## (11-20) RbLi2AcBi2 surface in P-3m1, No. 164, 7.3 Å thick film
HSE06 results
IP: 3.68 eV

## (0 1 0) ordered Cs0.2Rb0.8F surface in C2/m, No. 12, 6.0 Å thick film
r²SCAN results
IP: 5.42 eV

## (0 1 0) Sc2MnNiO6 surface in P2_1/c, No. 14, 10.7 Å thick film
PBEsol results
remark: not the ground state
IP: 5.19 eV

## (0 0 1) Tl2ZnF4 surface in I4/mmm, No. 139, 13.8 Å thick film
LDA results
IP: 6.21 eV

## (11-20) LaZrSbO6 surface in P312, No. 149, 5.4 Å thick film
r2SCAN+D3(BJ)-ATM results
IP: 6.76 eV

## (1 1 0) cubic potassium fluorogermanate surface, 11.6 Å thick film
r²SCAN results
IP: 9.07 eV

## Ba2AuP in R-3m, (11-20) surface, 18.5 Å film
r²SCAN results
IP: 3.24 eV

## Pb2O3 in Pnma, (001) surface, 11.7 Å film
WC results
remark: doubtful: the cells may differ in a second way, such as a distortion that only some of them made, so their differences needn't come from the stated change
IP: 5.00 eV